Computed values

ZnPb$_2$S$_2$Se (Cmc2$_1$), (001) plane strained biaxially by -1.5%, remaining dimensions unchanged by WC -> average electron effective mass 0.36 mₑ